First-principles data

According to RPBE ΔSCF on r²SCAN+rVV10 geometries, a Ta atom (bonded to 5 F, and to N of the surface) of intact adsorbed TaF5 on pristine TiN (100) facet (areal coverage of 0.86 per square nanometer) (remark: not checked against measurements; less sure for a transition metal in a compound) has a Ta 4f7/2 BE shift from Ta with 5 bonded F neighbors in TaF5 vapor (WF of the adsorbate-free surface added) of -7.24 eV.
At the r²SCAN ΔSCF on r²SCAN+rVV10 geometries level, a surface Ta atom (bonded to 4 N, and to P of the adsorbate; 0.7 Å below the adsorbate-free surface's top heavy atom; one of 2 alike) beside reacted PCl3 (split into P (on N and Ta) and 3 × Cl (on Ta)) on clean (100) facet of the cubic polymorph of TaN (distorted structure) (areal coverage of 0.65 per square nanometer) (remark: its lab check passed, but had no case like this; the thin slab distorts; the surface is metastable, as it has a lower form; the slab is probably too thin, so it may be 0.4 eV off; other products may be lower) shows a Ta 4f7/2 binding energy shift relative to the substrate peak of -0.54 eV, an initial-state contribution to the Ta 4f7/2 core-level shift relative to the substrate peak of -0.66 eV and a core-hole screening contribution to the Ta 4f7/2 BE shift relative to the substrate signal of 0.12 eV.